Computed values

Calculations on thermal ALD of Mo on Mo(110) using Mo(C6H6)2 and N2H4 (doses: 10 Pa for 2 s then 100 Pa for 10 s, with 5 s purges) with a mean-field microkinetic model on RPBE//rev-vdW-DF2 (worse than guessing on published processes) (remark: this model missed its lab check; the model has no sink for the precursor's carbon, so any that stays limits growth; saturation is unsure, as dense layers rebuild the surface; self-limited growth, with solid Mo2C favoured; growth that counts as self-limited may still rise with the dose) yield a net Mo loading per cycle at T = 200 °C of 3.7 atoms/nm².